Computed values

## TlCaF3 [R3c]
DFT-HSE06 results
formation energy: -3.12 eV per atom